DFT results

formula & space group & case & theory & density of states within about 0.2 eV of the Fermi level [states/eV per atom] \\
\hline
Ru$_{2}$CoNiAl$_{4}$(100) & I4/mmm, #139 & 10.4 Å thick layer & GGA-PBEsol & 0.660 \\
Ba$_{2}$SrZn$_{2}$Ga$_{2}$(11$\bar{2}$0) & R$\bar{3}$m, #166 & 11.2 Å thick layer & GGA-PBEsol & 0.844 \\